Calculated properties

Calculations on the Mo$_{\mathrm{Sb}}$ defect in stibnite (Sb$_2$S$_3$) (Wyckoff position 4c, 5-fold coordinated by S, mean distance 2.70 Å, elemental reservoirs) with HSE06 (remark: a hybrid suits this metal reservoir poorly; not checked against measurements) yield a formation energy with Fermi level at valence band top (charge -2) of 2.57 eV. With r2SCAN with HSE06 band edges + a polaron self-interaction correction, we obtain for the Br$_{\mathrm{O}}$ defect in ordered Hf$_{0.5}$Zr$_{0.5}$O$_2$ (P2$_1$) (ordered alloy structure, 2a position with a local environment of 2 Zr, 1 Hf and 1 O at distances averaging 2.21 Å, growth conditions minimizing the defect formation energy, μ − μ(element) = -1.94 eV for Br and -5.3 eV for O) (remark: not converged with the cell's size; not checked against measurements) a formation energy with Fermi level at valence band top (charge 0) of 4.50 eV. Calculations on the Li$_{\mathrm{i}}$ defect in CdTe (under the most favourable growth conditions for the dopant, Δμ_Li = -1.25 eV relative to the elemental phase) with r2SCAN+rVV10 with HSE06 band edges (remark: a lower state may be missing; not checked against measurements) yield a formation energy with Fermi level at valence band top (charge +1) of -0.75 eV and a formation energy with Fermi level in mid gap of 0.04 eV. With r2SCAN+rVV10 with HSE06 band edges, we obtain for the Bi$_{\mathrm{Te}}$ defect in ZnTe (under the most favourable growth conditions for the dopant, Δμ_Bi = 0 eV and Δμ_Te = -1.07 eV relative to the elemental phases) (remark: the defect may not keep this charge in a larger cell; not checked against measurements) a formation energy with Fermi level at valence band top (charge +2) of 1.19 eV. Calculations on the Ta$_{\mathrm{i}}$ defect in Si$_2$CN$_4$ (Aea2) (with the chemical potential of tantalum at -3.38 eV with respect to the elemental reference phase) with r2SCAN with HSE06 band edges (remark: a lower state may be missing; the host itself is unstable; the chemical potentials are unsure; not checked against measurements) yield a formation energy with Fermi level at valence band top (charge +1) of 3.14 eV, a formation energy with Fermi level at valence band top (charge -1) of 8.54 eV and a formation energy with Fermi level at valence band top (charge -2) of 13.99 eV. Calculations on the B$_{\mathrm{N}}$ defect in ordered Sc$_{0.125}$Al$_{0.875}$N (Cm) (chemically ordered alloy, host site 2a with 4-fold Al coordination, d$_{avg}$ = 1.94 Å, in the growth limit that most favors the defect, μ_B = -0.7 eV and μ_N = -3.05 eV vs. the elements) with r2SCAN with HSE06 band edges (remark: an unsure finite-size correction; the host itself is unstable; the chemical potentials are unsure; not checked against measurements) yield a formation energy with Fermi level at valence band top (charge +6) of -4.46 eV. Calculations on the Ir$_{\mathrm{Ba}}$ defect in tetragonal BaTiO$_3$ (P4mm) (under the most favourable growth conditions for the dopant, Δμ_Ir = 0 eV and Δμ_Ba = -5.45 eV relative to the elemental phases) with r2SCAN with HSE06 band edges (remark: the perfect host is probably unstable at 0 K; an unsure finite-size correction; not checked against measurements) yield a formation energy with Fermi level at valence band top (charge +5) of -3.22 eV. With r2SCAN with HSE06 band edges, we obtain for the Re$_{\mathrm{Mg}}$ defect in ordered Mg$_{0.5}$Zn$_{0.5}$O (Pmc2$_1$) (ordered alloy, at the chemical-potential limit that minimizes the defect formation energy, μ_Re = 0 eV and μ_Mg = -3.48 eV referenced to the elements) (remark: the host itself is unstable; the chemical potentials are unsure; the defect may not keep this charge in a larger cell; an unsure finite-size correction; not checked against measurements) a formation energy with Fermi level at valence band top (charge +5) of -3.95 eV. With r2SCAN with HSE06 band edges + a polaron self-interaction correction, we obtain for the Br$_{\mathrm{O}}$ defect in B-Nb$_2$O$_5$ (C2/c) (Wyckoff site 4e with 2 Nb neighbors at an average distance of 1.93 Å, under the growth conditions most favorable to the defect, Δμ_Br = -1.08 eV and Δμ_O = -3.19 eV relative to the elemental phases) (remark: not checked against measurements) a formation energy with Fermi level at valence band top (charge 0) of 2.34 eV. Calculations on the Ru$_{\mathrm{Cd}}$ defect in ordered Mg$_{0.75}$Cd$_{0.25}$Te (P$\bar{4}$3m) (ordered alloy, at the chemical-potential limit that minimizes the defect formation energy, μ_Ru = 0 eV and μ_Cd = -0.41 eV referenced to the elements) with r2SCAN+rVV10 with HSE06 band edges (remark: an unsure finite-size correction; not checked against measurements) yield a formation energy with Fermi level at valence band top (charge +3) of 2.15 eV. Calculations on vanadium replacing gallium in GaSb (under the most favourable growth conditions for the dopant, Δμ_V = -0.36 eV and Δμ_Ga = -0.29 eV relative to the elemental phases) with r2SCAN+rVV10 with HSE06 band edges (remark: an unsure finite-size correction; not checked against measurements) yield a formation energy with Fermi level at valence band top (charge 0) of 1.27 eV, a formation energy with Fermi level at valence band top (charge -1) of 2.04 eV and a formation energy with Fermi level in mid gap of 1.27 eV. With r2SCAN with HSE06 band edges, we obtain for Sn on As's site in luzonite Ga3AlAs4 (P-43m) (an ordered alloy, in the growth that favours it most, with chemical potentials relative to the elements of 0 eV for Sn and -0.9 eV for As) (remark: not checked against measurements) a formation energy with Fermi level at valence band top (charge +1) of 1.29 eV, a formation energy with Fermi level at valence band top (charge 0) of 1.40 eV, a formation energy with Fermi level at valence band top (charge -1) of 1.83 eV and a formation energy with Fermi level in mid gap of 0.99 eV.